Computed values

LaPdAs (space group I4$_{1}$md) / GGA-PBEsol / lowest optical phonon frequency at Γ (imaginary shown as negative) 46.67 1/cm
Ag$_{2}$ZnSiTe$_{4}$ (space group I-4) / LDA / electron band mass 0.07 m0
Na$_{2}$AuH$_{5}$ (space group I4mm) / r²SCAN / electron band mass 0.45 m0
MgRh$_{6}$Si$_{4}$ (space group P-6m2) / BLYP / calculated E$_{g}$ 0.00 eV
bismuth tribromide (BiBr$_{3}$) (space group C2/m), +1% biaxial strain in the (001) plane, other dimensions held / r²SCAN+rVV10 / strain energy 0.705 meV per atom / average in-plane normal stress (+ tensile, − compressive) 0.311 GPa
TiTaGaC (space group P-3m1), -3% biaxial strain in the (0001) plane / MACE-MPA-0 (machine-learned potential) / lowest optical phonon frequency at Γ (imaginary shown as negative) 72.32 1/cm
Li$_{2}$TlAsI$_{6}$ (space group R-3) / optB88-vdW (remark: without LO-TO splitting) / highest-frequency Γ mode without LO–TO splitting 243 1/cm
SnBi$_{2}$S$_{2}$Te$_{2}$ (space group R3m) / r²SCAN+rVV10 / theoretical density 6.829 g/cm3 / average distance from each atom to its closest neighbor 2.923 Å / cell parameter a 4.216 Å / c 40.57 Å / ⟨d$_{NN}$⟩ (Bi site, 6-fold coordination) 2.951 Å